Simulation summary

| Compound | System | Functional | Remark | Initial-state Zn 1s core-level shift (CLS) from the mean Zn binding energy in the defect-free film [eV] | Initial-state zinc 1s core-electron binding energy minus that of the same atom without the defect [eV] |
|---|---|---|---|---|---|
| non-crystalline InGaZnO4 formed by cooling at 3 kelvin per picosecond | Zn atom (bonded to 4 O; 3.54 Å from the defect) at interstitial H (charge +1; as a hydroxyl; nearest metals Ga at 2.3 Å, In at 2.5 Å, In at 2.8 Å, In at 3.1 Å and Zn at 3.2 Å) | r2SCAN meta-GGA | not checked against measurements; a learned potential made the glass; without the cell's charged background, about 0.2 eV higher per unit of positive charge; with the core hole its sign may differ | 0.45 | -0.03 |